DFT results

ScBrI2 (C2/m), at 1.5 GPa by r2SCAN+D3(BJ) → lowest optical phonon at the zone centre (negative if imaginary) 43.18 cm⁻¹